Simulation summary

r2SCAN predicts that MgNiBN in P4/nmm has a formation energy per atom of -0.73 eV/atom.
r2SCAN gives Ga₃NiTa₂ in P6₃/mmc, no. 194 a formation energy per atom of -0.39 eV/atom.
r2SCAN predicts that CrSe₃Zr in R-3, no. 148 has a formation energy per atom of -1.18 eV/atom.
r2SCAN+U predicts that O₆Ra₂ScW in R-3m, no. 166 has a formation energy per atom of -3.08 eV/atom.
r2SCAN predicts that Ag₂MoPd₉ in P4/mmm, no. 123 has a formation energy per atom of -0.05 eV/atom.
r2SCAN gives FePd6Au2 in C2/m a formation energy per atom of -0.11 eV/atom.
r2SCAN+rVV10 predicts that AgBr₃ClTl₂ in Amm2, no. 38 has a formation energy per atom of -0.72 eV/atom.
r2SCAN gives GaLa₂Zn in Fm-3m, no. 225 a formation energy per atom of -0.49 eV/atom.
r2SCAN gives Rb2Pu3ZrO12 in Cm a formation energy per atom of -2.70 eV/atom.
r2SCAN gives Co₂PdPt in Cmmm, no. 65 a formation energy per atom of -0.05 eV/atom.
r2SCAN+rVV10 predicts that C18H28F6O6Zn in P-1 has a formation energy per atom of -0.57 eV/atom.
r2SCAN+rVV10 gives SnBi3 in R-3m a formation energy per atom of 0.06 eV/atom.